DFT results

| compound | system | method | remark | result |
|---|---|---|---|---|
| bare rutile GeO2(110) | ordered monolayer of the alcohol C8H18O (R-OH → RO* + H*, R = octyl, H* on a surface anion), 3.74 molecules per nm², 2 per cell | rev-vdW-DF2 | this kind of calculation missed its lab check; sensitive to the slab's thickness; such tilts were far too large; protons moved, so the layer isn't quite the equation's product | tail tilt ⟨θ⟩ from the surface normal 48.5 ° |
| bare NiSi(010), in the setting Pnma, whose b is the shortest axis | C atom (bonded to N and 3 C; one of 2 alike) of intact adsorbed W(NtBu)2(NMe2)2, coverage 0.44 per nm² | PBEsol ΔSCF on r²SCAN+rVV10 geometries | its lab check passed, but had no case like this; the thin slab distorts; the surface is metastable, as it has a lower form; partly dissociated, with a bond stretched by over 18% | C 1s binding energy (referenced to the Fermi level, calibrated to one measured line) 286.21 eV |